Computed values

Task: estimate the HISS result for a Si dangling bond (backed by three C) near the interface of SiO2 on the polar faces of 4H-SiC (model 3) (0.6 Å into the 4H-SiC from interface 1, the Si face, (0001), of 4H-SiC against SiO2, total charge 0, reaction: Si• + H2 → Si-H + H) (remark: one path at one site in one model; the released atom ends up bonded, not free; the reactants have a lower arrangement; the same calculation in HSE06 missed its lab check).
Answer: activation energy of the forward reaction 0.59 eV and reaction energy, ΔE -2.02 eV